{"compound": "corundum (Al2O3)", "system": "C_Al-La_Al complex, charge -1, C1 symmetry, atom: the defect's C, with 2 O as neighbours", "method": "r2SCAN meta-GGA", "largest principal self-force constant with all other atoms frozen [eV/Å²]": 36.8, "self-force constant along the middle principal axis with the rest of the lattice frozen [eV/Å²]": 30.1, "on-site force constant along the softest direction (all other atoms fixed) [eV/Å²]": 9.80}
{"compound": "zinc-blende AsGa", "system": "Cu_Ga-N_As complex, charge -2, C3v symmetry, atom: the defect's N, with 3 Ga and 1 Cu as neighbours", "method": "r2SCAN meta-GGA", "largest principal self-force constant with all other atoms frozen [eV/Å²]": 13.3, "self-force constant along the middle principal axis with the rest of the lattice frozen [eV/Å²]": 13.3, "on-site force constant along the softest direction (all other atoms fixed) [eV/Å²]": 7.52}
{"compound": "cubic AlAs", "system": "Be_Al-O_As complex, charge 0, C3v symmetry, atom: the defect's Be, with 3 As as neighbours", "method": "r2SCAN meta-GGA", "largest principal self-force constant with all other atoms frozen [eV/Å²]": 9.51, "self-force constant along the middle principal axis with the rest of the lattice frozen [eV/Å²]": 9.49, "on-site force constant along the softest direction (all other atoms fixed) [eV/Å²]": 3.03}
{"compound": "4H-CSi", "system": "B_C-S_C complex, 4H polytype, charge +1, Cs symmetry, atom: the defect's B, with 4 Si as neighbours", "method": "r2SCAN meta-GGA", "largest principal self-force constant with all other atoms frozen [eV/Å²]": 30.2, "self-force constant along the middle principal axis with the rest of the lattice frozen [eV/Å²]": 27.1, "on-site force constant along the softest direction (all other atoms fixed) [eV/Å²]": 23.9}
{"compound": "ordered Hf0.5Zr0.5O2", "space_group": "Pc", "system": "C_O-V_O complex, polar orthorhombic phase, Hf and Zr in alternate (001) planes, charge +3, at a 3-fold site of O, C1 symmetry, atom: the defect's C, with 1 O, 2 Hf and 1 Zr as neighbours", "method": "r2SCAN meta-GGA", "largest principal self-force constant with all other atoms frozen [eV/Å²]": 32.1, "self-force constant along the middle principal axis with the rest of the lattice frozen [eV/Å²]": 12.5, "on-site force constant along the softest direction (all other atoms fixed) [eV/Å²]": 6.47}
{"compound": "wurtzite GaN", "space_group": "P63mc", "system": "Li on Ga's site next to P on N's site, charge -2, C3v symmetry, atom: the defect's Li, with 3 N and 1 P as neighbours", "method": "r2SCAN meta-GGA", "largest principal self-force constant with all other atoms frozen [eV/Å²]": 7.46, "self-force constant along the middle principal axis with the rest of the lattice frozen [eV/Å²]": 6.33, "on-site force constant along the softest direction (all other atoms fixed) [eV/Å²]": 6.16}
{"compound": "bixbyite In2O3", "space_group": "Ia-3", "system": "interstitial O next to interstitial O, charge -2, C1 symmetry, atom: the defect's O nearest to O, with 1 O and 2 In as neighbours", "method": "r2SCAN meta-GGA", "largest principal self-force constant with all other atoms frozen [eV/Å²]": 26.9, "self-force constant along the middle principal axis with the rest of the lattice frozen [eV/Å²]": 15.4, "on-site force constant along the softest direction (all other atoms fixed) [eV/Å²]": 2.55}
{"compound": "baddeleyite-type HfO2", "system": "Si_Hf-W_Hf complex, charge +1, C1 symmetry, atom: the defect's Si, with 4 O as neighbours", "method": "r2SCAN meta-GGA", "largest principal self-force constant with all other atoms frozen [eV/Å²]": 41.2, "self-force constant along the middle principal axis with the rest of the lattice frozen [eV/Å²]": 37.8, "on-site force constant along the softest direction (all other atoms fixed) [eV/Å²]": 27.2}
{"compound": "N2OSi2", "space_group": "Cmc21", "system": "P_Si, charge -1, C1 symmetry, atom: the defect's P, with 1 O and 2 N as neighbours", "method": "r2SCAN meta-GGA", "largest principal self-force constant with all other atoms frozen [eV/Å²]": 40.3, "self-force constant along the middle principal axis with the rest of the lattice frozen [eV/Å²]": 20.8, "on-site force constant along the softest direction (all other atoms fixed) [eV/Å²]": 19.4}
{"compound": "zinc-blende GaP", "system": "S_P-H_i complex, charge 0, C3v symmetry, atom: the defect's H, with 1 Ga as neighbours", "method": "r2SCAN meta-GGA", "largest principal self-force constant with all other atoms frozen [eV/Å²]": 10.5, "self-force constant along the middle principal axis with the rest of the lattice frozen [eV/Å²]": 2.45, "on-site force constant along the softest direction (all other atoms fixed) [eV/Å²]": 2.44, "harmonic ZPE(H) − ZPE(D) [meV]": 60}
{"compound": "cubic Y2O3", "space_group": "Ia-3", "system": "Hf on Y's site next to Si on Y's site, charge -2, C1 symmetry, atom: the defect's Si, with 2 O and 1 Y as neighbours", "method": "r2SCAN meta-GGA", "largest principal self-force constant with all other atoms frozen [eV/Å²]": 18.3, "self-force constant along the middle principal axis with the rest of the lattice frozen [eV/Å²]": 14.1, "on-site force constant along the softest direction (all other atoms fixed) [eV/Å²]": 5.07}
{"compound": "diamond cubic Si", "space_group": "Fd-3m", "system": "Pt on Si's site next to S on Si's site, charge -2, C1 symmetry, atom: the defect's S, with 2 Si as neighbours", "method": "r2SCAN meta-GGA", "largest principal self-force constant with all other atoms frozen [eV/Å²]": 25.5, "self-force constant along the middle principal axis with the rest of the lattice frozen [eV/Å²]": 10.0, "on-site force constant along the softest direction (all other atoms fixed) [eV/Å²]": 0.75}
{"compound": "molybdenite (MoS2)", "space_group": "P63/mmc", "system": "N_S-W_Mo complex, 2H polytype, at the measured lattice, charge -1, Cs symmetry, atom: the defect's N, with 1 W and 2 Mo as neighbours", "method": "r2SCAN meta-GGA", "largest principal self-force constant with all other atoms frozen [eV/Å²]": 17.4, "self-force constant along the middle principal axis with the rest of the lattice frozen [eV/Å²]": 15.4, "on-site force constant along the softest direction (all other atoms fixed) [eV/Å²]": 14.6}
{"compound": "rock-salt MgO", "system": "F_O-H_i complex, charge 0, C3v symmetry, atom: the defect's F, with 1 H and 3 Mg as neighbours", "method": "r2SCAN meta-GGA", "largest principal self-force constant with all other atoms frozen [eV/Å²]": 13.2, "self-force constant along the middle principal axis with the rest of the lattice frozen [eV/Å²]": 13.1, "on-site force constant along the softest direction (all other atoms fixed) [eV/Å²]": 13.0}
{"compound": "zinc-blende InP", "space_group": "F-43m", "system": "N on P's site next to interstitial H, charge 0, C3v symmetry, atom: the defect's N, with 1 H and 3 In as neighbours", "method": "r2SCAN meta-GGA", "largest principal self-force constant with all other atoms frozen [eV/Å²]": 37.0, "self-force constant along the middle principal axis with the rest of the lattice frozen [eV/Å²]": 10.6, "on-site force constant along the softest direction (all other atoms fixed) [eV/Å²]": 10.6}
{"compound": "β-N4Si3", "system": "P_Si-O_i complex, charge 0, Cs symmetry, atom: the defect's P, with 1 O and 3 N as neighbours", "method": "r2SCAN meta-GGA", "largest principal self-force constant with all other atoms frozen [eV/Å²]": 66.1, "self-force constant along the middle principal axis with the rest of the lattice frozen [eV/Å²]": 46.9, "on-site force constant along the softest direction (all other atoms fixed) [eV/Å²]": 40.3}